According to DFT (PBEsol), rhombohedral InAlS<sub>3</sub> [R3c] has an electron band mass of 0.14 m0. According to DFT (PBEsol), a (111)-oriented film of NiAg<sub>3</sub> (thickness of about 9 Å, with substitution of the outermost Ag by Cd) has an avg. NN distance r<sub>NN</sub> of 2.709 angstrom, a vertical height h between the lowest and highest atoms of 7.094 angstrom and a nearest-neighbour separation between a substitutional atom and the host film of 2.788 angstrom. At the DFT (PBE) level, rhombohedral GaBSb<sub>2</sub> [R3m] shows a volume of 23.8 A^3/atom. According to DFT (PBEsol), S substituting for I in Cd2As3I [C2/c] (1 in 6) has a unit cell dimension a of 8.359 angstrom, a lattice constant b of 9.530 angstrom, a c lattice constant of 7.889 angstrom, a mean dopant–neighbour distance over the 2 closest atoms of 2.542 angstrom and a ΔV<sub>atom</sub>/V<sub>atom</sub> of -2.307 %.